Simulation summary

[r2SCAN+U] triclinic Sr3YCr2O8 in P1: bulk modulus B0 = 140 GPa
[r²SCAN] hexagonal SrCo2Ga in P6_3/mmc: bulk modulus B0 = 73 GPa
[r²SCAN] LiMoO2(AsO4) in Pna21: bulk modulus B0 = 75 GPa
[r²SCAN] hexagonal LuNi5 in P6/mmm: bulk modulus B0 = 172 GPa
[r²SCAN] monoclinic Ca2(O2)F2 in C2/m: bulk modulus B0 = 92 GPa
[r2SCAN+rVV10] Ni(O2)2F2 in Pca21: bulk modulus B0 = 16 GPa
[r²SCAN] CsAgF3 in I4/mcm: bulk modulus B0 = 45 GPa
[r²SCAN] TiSn3O8 in Immm: bulk modulus B0 = 214 GPa